Computed values

When MgHf5TiTaCo7Sb8 [#160] (temperature: 300) is calculated with Boltzmann equation in PET-MAD, on a structure that the potential relaxed and DFT didn't, the relative weight of the Wigner coherence term in κ_lat at 300 K (BTE with an ML interatomic potential) is 4.76 %, the relative contribution of four-phonon processes to the scattering of heat-carrying modes at 300 K, from the Boltzmann transport equation with a machine-learned potential is 3.8 %, the cutoff MFP giving half of the total lattice thermal conductivity at 300 K by the BTE with a machine-learned force field is 39.3 nm, the BTE-calculated a-axis lattice thermal conductivity κ_L at T = 300 K using a machine learning potential (MLP) is 6.90 W/m-K, the b-axis lattice thermal conductivity at 300 K (machine-learned interatomic potential, phonon BTE) is 6.90 W/m-K and the κ_L,c(300 K) from MLIP + phonon BTE is 1.91 W/m-K.